At the DFT-HSE06 level, interstitial O near the interface of amorphous Al2O3 on bixbyite In2O3(001) (0.0 Å into the amorphous Al2O3 from interface 2, bonded to 2 Al + 1 O at charge +2, bonded to 4 In at charge -2) (remark: one site in one model; a metastable level; this method missed its lab check; includes rebonding) shows a vertical level above valence band of bixbyite In2O3 (charge +1 to 0) of 3.28 eV, a relaxation energy after the vertical transition (charge +1 to 0) of 2.22 eV and a mass-weighted displacement ΔQ between the charge states (+1/0) of 10.9 amu^½ Å.